Computed values

r2SCAN+rVV10 gives a film of P2₁2₁2₁ Ag₂SiO₃ (010) on Fm-3m Na₂S (110) a work of separation (WoS) of 1.12 J/m^2, a shortest interatomic distance across the interface of 2.13 Å and an interface dipole of 1.57 eV.
r2SCAN+rVV10 gives a film of Fm-3m MgS (100) on P6₃/mmc MnTe (10-12) a work of separation (WoS) of 0.384 J/m^2, a shortest interatomic distance across the interface of 2.67 Å and an interface dipole of -0.853 eV.
r2SCAN+rVV10 gives P42/mnm IrO2(110) on P-6m2 NbN(10-10) a work of separation (WoS) of 1.75 J/m^2, a shortest interatomic distance across the interface of 2.09 Å and a ΔΦ (IrO₂ relative to NbN) of 0.546 eV.
r2SCAN+rVV10 gives Fm-3m CaF2(110) on P4mm BaTiO3(100), fit 2 a work of separation (WoS) of 1.43 J/m^2, a shortest interatomic distance across the interface of 2.04 Å and an interface dipole of -1.26 eV.
r2SCAN+rVV10 predicts that Fm-3m Ag(110) on Pnma PtSi(101) has a work of separation (WoS) of 2.43 J/m^2, a shortest interatomic distance across the interface of 2.40 Å and a ΔΦ (Ag relative to PtSi) of -0.840 eV.
r2SCAN+rVV10 gives P4mm BaTiO3(100) on P63/mmc WSe2(0001) a work of separation (WoS) of 0.519 J/m^2 and a shortest interatomic distance across the interface of 2.96 Å.
r2SCAN+rVV10 predicts that a film of Fm-3m KCl (110) on F-43m LuNiSb (110), coincidence cell 2 has a work of separation (WoS) of 0.986 J/m^2, a shortest interatomic distance across the interface of 2.65 Å and an interface dipole of -2.50 eV.
r2SCAN+rVV10 gives a film of R-3m NaYS₂ (10-14) on I-4 Cu₂ZnSnS₄ (001) a work of separation (WoS) of 0.908 J/m^2, a shortest interatomic distance across the interface of 2.30 Å and an interface dipole of -0.932 eV.
r2SCAN+rVV10 gives Fm-3m BaTe(100) on Pm-3m SrTiO3(100) a work of separation (WoS) of 0.596 J/m^2, a shortest interatomic distance across the interface of 2.83 Å and an interface dipole of -0.0145 eV.
r2SCAN+rVV10 gives a film of F-43m VFeSb (100) on Cmce LaOS (201) a work of separation (WoS) of 1.82 J/m^2, a shortest interatomic distance across the interface of 1.68 Å and an interface dipole of 0.137 eV.
r2SCAN+rVV10 predicts that a film of P6₃/mmc Mg (10-10) on F-43m GaSb (110) (remark: this method failed a lab check: work of separation) has a work of separation (WoS) of 0.997 J/m^2.
r2SCAN+rVV10 gives a film of Fm-3m SrF₂ (111) on P2/c ScTaO₄ (010) a work of separation (WoS) of 0.848 J/m^2, a shortest interatomic distance across the interface of 2.03 Å and an interface dipole of -0.878 eV.
r2SCAN+rVV10 predicts that a film of P6₃/mmc Sr (10-11) on C2/m TiO (201) has a work of separation (WoS) of 1.87 J/m^2, a shortest interatomic distance across the interface of 2.46 Å and a ΔΦ (Sr relative to TiO) of -0.0491 eV.
r2SCAN+rVV10 gives a film of P4/nmm LaOCl (001) on Fd-3m Ge (110), coincidence cell 2 a work of separation (WoS) of 0.190 J/m^2, a shortest interatomic distance across the interface of 3.09 Å and an interface dipole of 0.0352 eV.
r2SCAN+rVV10 predicts that P42/mnm RuO2(110) on R-3 MgPdF6(21-3-2) (remark: this method failed a lab check: work of separation) has a work of separation (WoS) of 1.11 J/m^2.
r2SCAN+rVV10 gives I4/mcm W5Si3(100) on Pmc21 AlGaN2(010) [wurtzite (10-10)] (remark: this method failed a lab check: work of separation) a work of separation (WoS) of 1.92 J/m^2.